PBEsol + Boltzmann transport with a constant relaxation time predicts that TlPdLa [P$\bar{6}$2m] (relaxed using the r2SCAN functional) (remark: the same calculation in r2SCAN missed its lab check on Hall coefficients for a constant mean free path; so anisotropic that a polycrystal's value can lie far from the mean) has an ordinary weak-field Hall coefficient at 295 K (negative if electron-like) (field along a) of 2.44 ×10⁻¹⁰ m³/C, an ordinary weak-field Hall coefficient at 295 K (negative if electron-like) (field along c) of 16.8 ×10⁻¹⁰ m³/C and an ordinary weak-field Hall coefficient at 295 K (negative if electron-like) (averaged over directions) of 7.23 ×10⁻¹⁰ m³/C.
LAK + Boltzmann transport with a constant relaxation time predicts that Sc3NiSi3 [C2/m] (r2SCAN structure, axes b < a < c) (remark: the same calculation in r2SCAN missed its lab check on Hall coefficients for a constant mean free path) has an ordinary weak-field Hall coefficient at 295 K (negative if electron-like) (averaged over directions) of 3.91 ×10⁻¹⁰ m³/C.
LAK + Boltzmann transport with a constant mean free path predicts that triplatinum tetroxide (Pt$_{3}$O$_{4}$) [Pm$\bar{3}$n] (relaxed using the r2SCAN functional) (remark: the same calculation in r2SCAN missed its lab check) has an ordinary weak-field Hall coefficient at 295 K (negative if electron-like) of 1.09 ×10⁻¹⁰ m³/C.
r²SCAN+SOC + Boltzmann transport with a constant relaxation time gives Ta5Sb4 [I4/m] (r2SCAN structure) (remark: the same calculation in r2SCAN missed its lab check on Hall coefficients for a constant mean free path; a component's sign depends on the scattering that is assumed) an ordinary weak-field Hall coefficient at 295 K (negative if electron-like) (field along a) of -1.89 ×10⁻¹⁰ m³/C, an ordinary weak-field Hall coefficient at 295 K (negative if electron-like) (field along c) of -12.6 ×10⁻¹⁰ m³/C and an ordinary weak-field Hall coefficient at 295 K (negative if electron-like) (averaged over directions) of -5.45 ×10⁻¹⁰ m³/C.
r²SCAN+SOC + Boltzmann transport with a constant mean free path predicts that MoZrSi [Pnma] (at the r2SCAN equilibrium geometry, lattice constants ordered b < a < c) (remark: the same calculation in r2SCAN missed its lab check; a component's sign depends on the scattering that is assumed) has an ordinary weak-field Hall coefficient at 295 K (negative if electron-like) (field along a) of 1.75 ×10⁻¹⁰ m³/C, an ordinary weak-field Hall coefficient at 295 K (negative if electron-like) (field along b) of -4.56 ×10⁻¹⁰ m³/C, an ordinary weak-field Hall coefficient at 295 K (negative if electron-like) (field along c) of 0.314 ×10⁻¹⁰ m³/C and an ordinary weak-field Hall coefficient at 295 K (negative if electron-like) (averaged over directions) of -0.831 ×10⁻¹⁰ m³/C.
r²SCAN + Boltzmann transport with a constant mean free path predicts that Ni$_{2}$CaSi [P6$_{3}$/mmc] (relaxed using the r2SCAN functional) (remark: this method missed its lab check; the bands' parts of the mean Hall coefficient nearly cancel, so unequal scattering could change even its sign; so anisotropic that a polycrystal's value can lie far from the mean) has an ordinary weak-field Hall coefficient at 295 K (negative if electron-like) (field along a) of -1.66 ×10⁻¹⁰ m³/C, an ordinary weak-field Hall coefficient at 295 K (negative if electron-like) (field along c) of 1.11 ×10⁻¹⁰ m³/C and an ordinary weak-field Hall coefficient at 295 K (negative if electron-like) (averaged over directions) of -0.736 ×10⁻¹⁰ m³/C.
r²SCAN+SOC + Boltzmann transport with a constant relaxation time predicts that BaAu2Sn2 [P4/nmm] (r2SCAN structure) (remark: the same calculation in r2SCAN missed its lab check on Hall coefficients for a constant mean free path; so anisotropic that a polycrystal's value can lie far from the mean) has an ordinary weak-field Hall coefficient at 295 K (negative if electron-like) (field along a) of 5.10 ×10⁻¹⁰ m³/C, an ordinary weak-field Hall coefficient at 295 K (negative if electron-like) (field along c) of -2.54 ×10⁻¹⁰ m³/C and an ordinary weak-field Hall coefficient at 295 K (negative if electron-like) (averaged over directions) of 2.55 ×10⁻¹⁰ m³/C.
PBEsol + Boltzmann transport with a constant mean free path gives Pt$_{2}$YB [P6$_{2}$22] (relaxed using the r2SCAN functional) (remark: the same calculation in r2SCAN missed its lab check; the mean Hall coefficient's sign depends on the scattering that is assumed) an ordinary weak-field Hall coefficient at 295 K (negative if electron-like) (field along a) of 11.6 ×10⁻¹⁰ m³/C, an ordinary weak-field Hall coefficient at 295 K (negative if electron-like) (field along c) of 8.63 ×10⁻¹⁰ m³/C and an ordinary weak-field Hall coefficient at 295 K (negative if electron-like) (averaged over directions) of 10.6 ×10⁻¹⁰ m³/C.